DFT results

rev-vdW-DF2 on r2SCAN+rVV10 geometries run on Y single atom on divacancy-defective freestanding h-BN monolayer (remark: the same calculation in r2SCAN+rVV10 missed its lab check) finished: E_ads at the most favorable site, referenced to the isolated atom, positive for binding = 8.36 eV, transition-state energy for penetration relative to the free atom = -6.12 eV, energy relative to an adatom on the pristine sheet at its deepest site = -7.79 eV, energy at the top of the pass-through path measured from the adatom state on the pristine monolayer = -5.55 eV